Computed values

O vacancy with 2 N in place of 2 O beside it near the interface of amorphous HfO2 on amorphous In2O3, 2.4 Å into the a-In2O3 from interface 1
functional: HISS
remark: one site in one model; the glass itself may hold the carrier; the defect moves or rebonds away from this site; includes a wider rearrangement of the stack; an unsure charge correction; the same calculation in HSE06 missed its lab check
transition level above valence band of amorphous In2O3 (+5/0): 2.61 eV